{"formula": "α-AlF3(01-12), five-coordinated site", "case": "ligand transfer F* + SiHCl(CH3)2 → Cl* + SiHF(CH3)2, which hands Cl to a top Al atom (originally bonded to 5 F), surface unit cell of 1.92 nm²", "xc": "HSE06-D3(BJ)//r2SCAN+rVV10", "remark": "not checked against measurements", "E(most strongly bound state found) − E(separated reactants) [eV]": -1.64}